First-principles data

Zr3N4 (R-3m), +1.6% biaxial strain in the (0001) plane, other dimensions held
functional: evGW0@r2SCAN
calculated smallest direct gap: 1.654 eV
measured: unstrained Zr3N4 (cubic Th3P4 type, I-43d): band gap 1.6 eV (direct; spectroscopy combined with theory, soft X-ray spectroscopy)

YLuTa2O8 (C2, No. 5)
functional: PBEsol
mean electronic relative permittivity: 4.760
long-wavelength refractive index (mean over directions): 2.182